Simulation summary

Crystal & Case & Theory & Remark & Result \\
\hline
MoO2Cl2(ads) → MoOCl2(ads) + O(ads) on Mo(110) at a NH precoverage of 7.1 nm⁻² & slab area 1.12 × 10⁻¹⁴ cm² per cell & r²SCAN+rVV10//rev-vdW-DF2 & the same calculation in rev-vdW-DF2 missed its lab check on clean surfaces' barriers; the layer has a lower arrangement that the search missed; the layer rearranges into a higher form than its reference, and a lower one may exist; the search may have missed a lower arrangement of the layer & TS energy vs. gas-phase reactant -4.41 eV; ΔΔE_TS (covered − clean, each vs. gas phase) 0.81 eV \\
the reaction Ir(acac)3* → Ir(acac)2* + acac* on Ir(111) precovered with 1.2 acac per nm² & 1.61 nm² cell, acac: acetylacetonate & rev-vdW-DF2 & this method missed its lab check on clean surfaces' barriers; the barrier may be far too high, as the path may not begin at the reactant's lowest pose; any barrier to entering the layer is left out; DFT didn't follow the whole path & TS energy vs. gas-phase reactant -0.36 eV \\
breakdown of Ru(PF3)5* into Ru(PF3)4* and PF3* on an Ru(0001) surface carrying a preadsorbed N layer of 3.8 atoms per nm² & slab area 1.59 × 10⁻¹⁴ cm² per cell & RPBE//rev-vdW-DF2 & the barrier may be too high, as the path starts above the reactants' lowest state; further bonds break past the saddle & TS energy vs. gas-phase reactant 3.09 eV \\
the reaction Rh(C2H4)2(Cp)* → Rh(C2H4)(Cp)* + C2H4* on Rh(111) precovered with 10.2 O per nm² & 1.57 nm² cell & rev-vdW-DF2 & this method missed its lab check on clean surfaces' barriers; any barrier to entering the layer is left out & TS energy vs. gas-phase reactant -0.72 eV \\
Cl atom transfer from adsorbed SiClI3 to the Si-terminated (112) surface of tetragonal MoSi2, leaving SiI3* & - & r²SCAN+rVV10//rev-vdW-DF2 & the same calculation in rev-vdW-DF2 missed its lab check; the barrier may be far too high, as the path may not begin at the reactant's lowest pose; DFT didn't follow the whole path; an earlier saddle may be higher & TS energy vs. gas-phase reactant -0.93 eV \\
H atom transfer from adsorbed Si3H8 to the Si-terminated C54-TiSi2(111) surface, leaving SiH3SiH2SiH2* & - & RPBE//rev-vdW-DF2 & it probably has a faster way to split & TS energy vs. gas-phase reactant 0.55 eV \\
reaction Al(C2H5)3* → Al(C2H5)2* + C2H5* on Al/Ni-terminated NiAl(110) precovered with 5.3 C2H5 per nm² & slab area 0.94 × 10⁻¹⁴ cm² per cell & rev-vdW-DF2 & this method missed its lab check on clean surfaces' barriers; counts from the reactant's rearranged layer; the top may be too high, as its layer is in a higher form than the reactant's & TS energy vs. gas-phase reactant 1.14 eV \\
reaction NiCp2* → Ni(cyclo[CCHCHCHCH])(Cp)* + H* on Ni/Si-terminated NiSi(111) precovered with 1.9 (Cp) per nm² & slab area 1.54 × 10⁻¹⁴ cm² per cell & rev-vdW-DF2 & this method missed its lab check on clean surfaces' barriers; any barrier to entering the layer is left out & TS energy vs. gas-phase reactant -0.44 eV \\